DFT results

rhombohedral Hf₂Zr₂NbN₅ (R-3m, rhombohedral) by optB86b-vdW -> theoretical band-gap energy 0.00 eV
monoclinic calcium orthovanadate (C2/m, monoclinic), -2.25% [010] uniaxial strain by PBEsol -> theoretical band-gap energy 3.38 eV; vs lab value: unstrained Ca3V2O8 (R3c): optical gap 3.5 eV (fundamental absorption boundary, optical absorption)
monoclinic ordered Zr₀.₂₅Ti₀.₇₅Se₃ (Cm, monoclinic), +0.5% [100] uniaxial strain by HSE06+D3 -> theoretical band-gap energy 0.77 eV
hexagonal Pd₂Cd (P6₃/mmc, hexagonal) by r²SCAN-L -> theoretical band-gap energy 0.00 eV
orthorhombic Pt₂Al (Pnma, orthorhombic), (010)-plane biaxial strain: +1.2% by optPBE-vdW -> theoretical band-gap energy 0.00 eV
IrCu6 (R-3m), +1% uniaxial strain along [0001] by PBEsol -> theoretical band-gap energy 0.00 eV
CuAu-type In₀.₅Ga₀.₅P, (001)-plane biaxial strain: +2.4% by PBEsol+D3(BJ) -> theoretical band-gap energy 0.85 eV; vs lab value: unstrained In0.5Ga0.5P (alloy, F-43m): band gap 1.85 eV (direct)
tetragonal Ca₂LuPt₇P₃ (I-4m2, tetragonal) by PBEsol -> theoretical band-gap energy 0.00 eV